First-principles data

## Ag6AuZn5 [Immm]
r²SCAN results
partial DOS of Ag 4d states at EF per eV and Ag atom: 0.040
partial DOS of Au 5d states at EF per eV and Au atom: 0.060
partial DOS of Zn 3d states at EF per eV and Zn atom: 0.005

## Zn8Pt3Sr3 [Immm, orthorhombic]
r²SCAN results
partial DOS of Sr 4d states at EF per eV and Sr atom: 0.53
partial DOS of Pt 5d states at EF per eV and Pt atom: 0.19
partial DOS of Zn 3d states at EF per eV and Zn atom: 0.008

## PdRhY2 [Fm-3m, cubic]
r²SCAN results
partial DOS of Y 4d states at EF per eV and Y atom: 0.47
partial DOS of Rh 4d states at EF per eV and Rh atom: 0.44
partial DOS of Pd 4d states at EF per eV and Pd atom: 0.16

## La2AgAl7 [P4mm]
r²SCAN results
partial DOS of La 5d states at EF per eV and La atom: 0.34
partial DOS of La 4f states at EF per eV and La atom: 0.084
partial DOS of Ag 4d states at EF per eV and Ag atom: 0.025
partial DOS of Al 3p states at EF per eV and Al atom: 0.15